First-principles data

Al6AsSb5 (space group Pmm2, #25), neutral antimony vacancy defect (site 2 of 3), 48-atom host supercell, chemical potentials taken from the elemental phases
functional: DFT-r2SCAN
remark: doubtful
energy of formation: 3.9 eV

MnPt2Al (space group P4/mmm)
functional: DFT-PBEsol
remark: not the ground state
polycrystalline longitudinal sound velocity: 4.710 km/s
v_t (polycrystal): 2.447 km/s
Debye characteristic temperature from elastic data: 336.2 K